Simulation summary

a-InGaZnO4 model prepared by cooling at 3 K/ps, O atom (bonded to 3 In at 1.99 to 2.15 Å), defect-free quenched configuration #8 by r²SCAN (remark: such values missed their lab check; a learned potential made the glass) => ¹⁷O quadrupolar coupling constant C_Q 4.74 MHz, asymmetry parameter η of the electric field gradient tensor 0.75